| Formula | Symmetry | Functional | Result |
|---|---|---|---|
| KVTeO₆ | P3 | r2SCAN | density 3.88 g/cm³; cohesive energy 4.57 eV/atom |
| CaYNi₄ | F4̄3m | r2SCAN | density 6.71 g/cm³; energy above competing phases 26 meV/atom; cohesive energy 4.38 eV/atom; states at Fermi level 0.96 per eV per atom |